Simulation summary

the decomposition of chemisorbed or physisorbed AlCl2 to surface-bound AlCl and Cl on Al/Ir-terminated IrAl(110) was studied in harmonic transition-state theory on r2SCAN+rVV10//rev-vdW-DF2 (remark: the same calculation in rev-vdW-DF2 missed its lab check on barriers), where its log10 of the rate constant of the forward reaction in s⁻¹ at 200 °C equals 10.2, its log10 of the rate constant of the forward reaction in s⁻¹ at 300 °C equals 10.6, its log10 of the rate constant of the forward reaction in s⁻¹ at 400 °C equals 10.9 and its log₁₀(k_−1/s⁻¹), reverse step, per site with θ = 1 for each reacting adsorbate, T = 300 °C equals 10.8.